First-principles data

Calculations on MnVTe3 (P-31c) with r2SCAN yield a volume of 26 Å³/atom.

Calculations on the (111) face of Ti-In-Al compound Ti$_{5}$In$_{4}$Al (P4/mmm, no. 123) with r2SCAN yield a surface energy of 1.4 J/m2.

Calculations on the cesium sodium sulfide CsNaS (P4/nmm, no. 129) with r2SCAN yield a formation energy of -1.3 eV/atom.

Calculations on the cesium lithium scandium chloride Cs$_{2}$LiScCl$_{6}$ (R-3m, no. 166) with r2SCAN yield a bulk modulus of 21 GPa.

Calculations on the Tm-Pd-Sn compound TmPdSn (P-62m, no. 189) with r2SCAN yield a formation energy of -1.0 eV/atom.

Calculations on IST (Immm, no. 71) with r2SCAN+rVV10 yield a density of 6.92 g/cm³, an energy above competing phases of 43 meV/atom, a cohesive energy of 2.94 eV/atom and a states at Fermi level of 0.27 per eV per atom.

Calculations on the Hf-Mo-Mn compound HfMoMn (Imma, no. 74) with r2SCAN yield a bulk modulus of 164 GPa.

With r2SCAN+rVV10, we obtain for lithium hydroxide (P4/nmm, no. 129) a density of 1.56 g/cm³, an energy above competing phases of 7 meV/atom and a cohesive energy of 3.93 eV/atom. When LiOH (P4/nmm) is measured, the density is 1.45 g/cm³ (298 K) and the cohesive energy is 266.48 kcal/mol (single crystal, atomization enthalpy at 298.15 K).

With r2SCAN, we obtain for Cu2 S3 Si1 (Cmc2$_{1}$, no. 36) a net magnetic moment of 0.0 μB/atom.

With r2SCAN, we obtain for the (110) face of Y-Au compound Y$_{3}$Au (Pnma, no. 62) a work function of 3.4 eV.

Calculations on the rubidium manganese vanadium oxide RbMnVO$_{4}$ (P6$_{3}$, no. 173) with r2SCAN+rVV10 yield a net magnetic moment of 0.0 μB/atom.

With r2SCAN, we obtain for the yttrium cobalt boride YCo$_{4}$B$_{4}$ (P4$_{2}$/nmc, no. 137) (remark: the magnetic order is undecided) a net magnetic moment of 0.0 μB/atom.

Calculations on Br2 I1 Sr1 (C2/m, no. 12) with HSE06 yield a calculated band gap of 2.7 eV.

With HSE06, we obtain for Ba8 Cu1 Mo3 O24 Y4 (I4/m, no. 87) a net magnetic moment of 0.0 μB/atom.

Calculations on ThRuSi2 (P21/m) with r2SCAN yield a shear modulus of 78 GPa and a Young's modulus of 201 GPa.

With r2SCAN+U+rVV10, we obtain for the strontium silver oxide Sr$_{2}$Ag$_{2}$O$_{5}$ (Pna2$_{1}$, no. 33) a net magnetic moment of 0.0 μB/atom.